First-principles data

We ran r²SCAN+SOC on HfSiZr in Ima2, orthorhombic and found that its mean atomic volume is 18.9 A^3/atom.
We ran PBEsol on BrCl2Cs3I3K3 in Cm, monoclinic and found that its mean atomic volume is 42.7 A^3/atom.